DFT results

1. slab model of the orthorhombic Pbcn HfO₂ (001) surface (free-standing, 5 cation layers), indexed on a 4.9 × 5.7 × 5.2 Å cell, bare: r2SCAN+rVV10 (remark: not checked against measurements) magnitude of the in-plane relative cation–anion displacement in the middle of the slab 0.029 Å, magnitude of the out-of-plane cation off-centering relative to the anions at the slab center 0.000 Å